| compound | space group | case | method | F adsorption energy (r2SCAN) [eV] |
|---|---|---|---|---|
| Ta3AlC2 MAX phase(0001) slab | - | slab: large | r2SCAN meta-GGA | -2.42 |
| MoRu2(20-1) slab | #12 | - | r2SCAN meta-GGA | -1.164 |
| Zr2TiC3(10-12) slab | #164 | - | r2SCAN meta-GGA | -0.906 |
| HfNbGe(210) slab | #62 | - | r2SCAN meta-GGA | -2.507 |